Calculated properties

TiNbNi2Zn2 [P-3m1, #164] (+2% [1-100] uniaxial strain) was studied in DFT-r2SCAN, where its density of states within about 0.2 eV of the Fermi level equals 0.427 states/eV per atom, its energy relative to the unstrained cell equals 3.666 meV/atom and its uniaxial stress, positive in tension equals 4.329 GPa.

Ta3Zr3CN2 [P3m1, #156] was studied in r2SCAN+SOC, where its density of states within about 0.2 eV of the Fermi level equals 0.490 states/eV per atom.

Within DFT-r2SCAN, MnPtNi4 [Cmmm] (-1.5% uniaxial strain along [100]) is found to have a density of states within about 0.2 eV of the Fermi level of 0.714 states/eV per atom, a spin polarisation near the Fermi level of -49.85 %, a largest spin moment on one atom of 3.781 μB, an energy relative to the unstrained cell of 1.355 meV/atom and a uniaxial stress, positive in tension of -2.406 GPa.

Within DFT-PBEsol, Hf3TiN4 [I4/mmm, #139] is found to have a density of states within about 0.2 eV of the Fermi level of 0.347 states/eV per atom.

Within DFT (LDA), TaNi2Si3 [P-4m2, #115] is found to have a density of states within about 0.2 eV of the Fermi level of 0.485 states/eV per atom.

Within DFT (LDA), MgLaCuZn [F-43m, #216] is found to have a density of states within about 0.2 eV of the Fermi level of 0.518 states/eV per atom and a mean Fermi velocity of 4.323 10⁵ m/s.

La3Zn2 [I4/mmm, #139] was studied in DFT (LDA), where its density of states within about 0.2 eV of the Fermi level equals 0.901 states/eV per atom.

Within DFT-HSE06, Pt4Ag [R-3m, #166] is found to have a density of states within about 0.2 eV of the Fermi level of 0.803 states/eV per atom.

SrCa2Ga3 [P4/mmm, #123] was studied in DFT-HSE06 (remark: doubtful), where its density of states within about 0.2 eV of the Fermi level equals 0.441 states/eV per atom.

Within r2SCAN-L, Ca2PdNiZn [Imm2] (at 5 GPa) is found to have a density of states within about 0.2 eV of the Fermi level of 0.456 states/eV per atom.

Ti2VAlN2 [Imm2, #44] was studied in DFT-r2SCAN (remark: doubtful: the average over energy may be far from the value at the Fermi level itself, and can even change the other way), where its density of states within about 0.2 eV of the Fermi level equals 0.597 states/eV per atom.

Within DFT-HSE06, LuNbSi [P4/nmm] (on the lattice of YNbSi) is found to have a density of states within about 0.2 eV of the Fermi level of 0.869 states/eV per atom.

Within DFT (LDA), HfCuSi2 [P4/nmm, #129] is found to have a density of states within about 0.2 eV of the Fermi level of 0.394 states/eV per atom.

Within WC, AgLaZnIn2 [I4mm, #107] is found to have a density of states within about 0.2 eV of the Fermi level of 0.521 states/eV per atom.

Tl4AsBi3 [P-43m, #215] was studied in DFT-HSE06, where its density of states within about 0.2 eV of the Fermi level equals 0.146 states/eV per atom.

Within HSE12s, VCrB2 [Amm2, #38] is found to have a density of states within about 0.2 eV of the Fermi level of 0.319 states/eV per atom and a mean Fermi velocity of 5.087 10⁵ m/s.

TiW [Fd-3m] (on the lattice of VW) was studied in DFT-r2SCAN, where its density of states within about 0.2 eV of the Fermi level equals 1.301 states/eV per atom and its mean Fermi velocity equals 4.658 10⁵ m/s.

Within vdW-DF, RhPt [I4_1/amd, #141] is found to have a density of states within about 0.2 eV of the Fermi level of 1.974 states/eV per atom and a mean Fermi velocity of 3.237 10⁵ m/s.

Within AM05, Ti7GaN2 [Fm-3m, #225] is found to have a density of states within about 0.2 eV of the Fermi level of 1.027 states/eV per atom.

RbLiZnF6 [P312, #149] (lattice fixed to that of RbLiHgF6) was studied in vdW-DF-C09, where its density of states within about 0.2 eV of the Fermi level equals 1.825 states/eV per atom.

Within mBEEF, TiCo2Pt [P4/mmm, #123] (remark: doubtful) is found to have a density of states within about 0.2 eV of the Fermi level of 0.373 states/eV per atom, a mean Fermi velocity of 3.878 10⁵ m/s, a spin polarisation near the Fermi level of -85.82 % and a largest spin moment on one atom of 1.433 μB.

Sr2CoO3 [Immm] was studied in DFT (LDA), where its density of states within about 0.2 eV of the Fermi level equals 0.776 states/eV per atom, its spin polarisation near the Fermi level equals -84.90 % and its largest spin moment on one atom equals 1.308 μB.

Within r2SCAN+rVV10, ZrCuGa2 [P4/nmm] is found to have a density of states within about 0.2 eV of the Fermi level of 0.317 states/eV per atom.

Si3GeSn2 [P3m1] was studied in DFT-PBEsol, where its density of states within about 0.2 eV of the Fermi level equals 0.029 states/eV per atom, its shear modulus (Hill average) equals 40.94 GPa, its Young's modulus (Hill average) equals 101.6 GPa, its elastic constant C11 equals 124.2 GPa, its elastic constant C12 equals 38.15 GPa and its elastic constant C13 equals 31.82 GPa.